Compound; Symmetry; Case; measured; Method; Remark; Result
gamma-tellurium dioxide; -; -; TeO2 (α, P41212): optical gap 3.75 eV; DD-r²SCANH with spin-orbit coupling; -; calculated E_gap 4.88 eV
Ba₂FeO₅Y; P2₁/c, #14; -; -; r²SCAN+U; -; ΔHf -2.95 eV per atom
Mn₂O₇Y₂; Fd3̄m, #227; temperature: 300, mass of: Y, mass: 22.2; -; Boltzmann equation in r²SCAN+U, with Y's mass set to 22.2; without scattering by spins; "κph along b (300 K, Peierls–Boltzmann equation, r²SCAN+U, mass substitution on one element) 9.27 W m⁻¹ K⁻¹; c-axis lattice thermal conductivity at 300 K from the Boltzmann transport equation in r2SCAN+U with the atomic mass of one element modified 9.27 W m⁻¹ K⁻¹"
Cd₂MgSe₃; Imm2, #44; -; -; AMSET without the carriers' screening of phonons (r²SCAN's bands fitted to HSE06's, with spin-orbit coupling); -; "POP share of the total electron scattering rate at 900 K (pure crystal) 96 %; AMSET n-type PF_best/PF_worst at 900 K and the optimal doping for the best axis 1.0; (S²σ)_max along the best-performing axis (n-type, T = 900 K, AMSET) 4.3 μW/(cm K²); electrical conductivity at an electron concentration of 10¹⁹ cm⁻³ and 900 K (AMSET) 78 S/cm; AMSET-calculated mobility at 900 K for an electron concentration of 10¹⁹ cm⁻³ 49 cm² V⁻¹ s⁻¹"
Sn3Se4; R-3m; -; -; r²SCAN+rVV10; -; "modulus of rigidity 14 GPa; Young's modulus 38 GPa"
PrAg3Se3; P-31m; -; -; hybrid DFT (HSE06); 4f levels left out; calculated E_gap 1.60 eV
In₂Ni₂Sc; P3̄m1, #164; (101̄0) surface plane, without spin polarization; -; r²SCAN+rVV10; -; specific surface energy 1.56 J/m^2
B₂La₃N₃Ni₂; I4/mmm, #139; (114) surface plane, without spin polarization; -; DFT (r2SCAN); -; work function 2.19 eV
AsBi₃Te₆; R3m, #160; -; -; optB86b-vdW; -; ΔHf -0.15 eV per atom
FeO₆Y₃; Cmc2₁, #36; -; -; r²SCAN+U; -; "modulus of rigidity 66 GPa; Young's modulus 172 GPa"
ZnSnSbP; Cc; -; -; hybrid DFT (HSE06); -; calculated minimum vertical gap between the valence and conduction bands 0.86 eV
monoclinic HfO2; P21/c; -; band gap 6.0 eV (monoclinic, approximate); PBE0; -; calculated E_gap 6.48 eV